DFT results

Compound	Symmetry	System	Method	Relative Se-p weight at the valence band edge of the isolated layer [%]	Sn s contribution to the monolayer valence band maximum [%]	Relative Sn-p weight at the valence band edge of the isolated layer [%]	Bi s contribution to the monolayer conduction band minimum [%]	Relative Bi-p weight at the conduction band edge of the isolated layer [%]	S s contribution to the monolayer conduction band minimum [%]
Bi2Sn2Se2S3	P-3m1	orbitals: Bi S Se Sn	r2SCAN+rVV10	12	21	8	1	33	17